Computed values

## La3AsO4(AsO4)(N3) [P1, #1]
r2SCAN+rVV10 results
decomposition energy (negative if stable): 165 meV/atom

## NaCa2N [R-3m, #166]
r2SCAN results
decomposition energy (negative if stable): 14 meV/atom
density of states at the Fermi energy: 0.31 per eV per atom